According to HSE06-D3(BJ)//r²SCAN+rVV10, the etch step (*O)SiF3 + HF(g) + NH3(g) → *OH + NH3(g) + SiF4(g) (HF breaking the last Si-O back bond, with NH3 as the proton's relay; once the site has reacted with 1 HF) on amorphous SiO2 with 4.1 × 10¹⁴ F atoms/cm² (at the Si that starts bonded to F at 1.56, F at 1.57, F at 1.57 and O at 1.61 Å, whose 1.61 Å bond breaks, 1.45 nm² cell) (remark: r2SCAN+rVV10 missed its lab check on barriers; a barrierless path may exist; a higher saddle may lie on the way; a lower adsorbed state, with the proton already passed, may exist; one patch of a glass that a learned potential made; one site of one small amorphous model; the saddle covers only a later part of the step; the surface is metastable, as it has a lower form) has an activation barrier (from the adsorbed state) of 0.11 eV and an overall barrier (largest rise from any state to a later one, desorption included) of 1.09 eV.

At the RPBE//r²SCAN+rVV10 level, the reaction GeH2(g) + H* → GeH3* (insertion in a surface bond) at a surface Si atom that is rebonded to a step on stepped H-covered Si(001)-(2×1) with SB steps of the rebonded type (4.73 nm² cell) (remark: not checked against measurements) shows an activation barrier (from the adsorbed state) of 0.09 eV, a transition-state energy (relative to the separated reactants) of -0.29 eV and a reverse barrier of 1.39 eV.

According to ωB97M-V//r²SCAN+rVV10, the reaction Si-H* + BuSH → Si-SBu* + H2 (BuSH = butanethiol) on β-Si3N4(0001) surface terminated with 6.0 Si-H and 6.0 NH groups per nm² (1.50 nm² cell) (remark: r2SCAN+rVV10 missed its lab check on barriers) has an activation barrier (from the adsorbed state) of 2.31 eV and a transition-state energy (relative to the separated reactants) of 1.68 eV.